Computed values

WAl3 (Pmm2), neutral Al vacancy (site 1 of 3), 32-atom cell, Al-rich | OFR2 (remark: doubtful: it includes the strain energy of another functional's geometry) | defect formation energy: 1.2 eV
ZrTa2AlC2 (P63/mmc, No. 194), neutral vacancy on the Zr sublattice, 48-atom supercell, referenced to the pure elements | HSE (remark: doubtful: it includes the strain energy of another functional's geometry) | defect formation energy: 6.2 eV